Simulation summary

## CaAu2 in Imma
PBEsol + Boltzmann transport results
remark: the same calculation in r2SCAN missed its lab check
electrical resistivity due to phonon scattering at 373 K, current along a: 10.6 micro-ohm cm
phonon-limited electrical resistivity along b at 373 K: 19.0 micro-ohm cm
ρ$_{c}$(373 K), phonon-limited: 14.1 micro-ohm cm
ρ$_{ph}$,avg at 373 K (average over directions): 13.8 micro-ohm cm

## lutetium aluminum silicide LuAlSi in Cmcm
PBEsol + Boltzmann transport results
remark: the same calculation in r2SCAN missed its lab check
electrical resistivity due to phonon scattering at 373 K, current along a: 14.7 micro-ohm cm
phonon-limited electrical resistivity along b at 373 K: 34.1 micro-ohm cm
ρ$_{c}$(373 K), phonon-limited: 18.9 micro-ohm cm
ρ$_{ph}$,avg at 373 K (average over directions): 20.0 micro-ohm cm